Computed values

Q: What does PET-OMat-S (machine-learned potential) give for rhombohedral Sn2CGe (#160)?
A: The GH is 29.46 GPa, the Young's modulus E in the Hill approximation is 76.24 GPa, the second-order elastic constant C11 is 95.63 GPa, the second-order elastic constant C12 is 42.07 GPa, the second-order elastic constant C13 is 39.55 GPa and the second-order elastic constant C33 is 124.4 GPa.

Task: estimate the PBE+D3(BJ) result for a neutral S-on-C antisite in Al2CS (R3m) (28-atom cell) (remark: doubtful).
Answer: net μ_spin per cell 0.173 μB and maximum local spin moment 0.004 μB

Q: What does rSCAN give for Li4Zn3CdAs4 (P-43m) (remark: doubtful: it includes the strain energy of another functional's geometry)?
A: The mixing energy relative to LiCdAs and LiZnAs in the F-43m structure is 8.119 meV per atom.

Q: What does PBE give for the (11-20) surface of trigonal Ga2NAs (#156) (d_slab = 7.3 Å)?
A: The IP is 4.97 eV.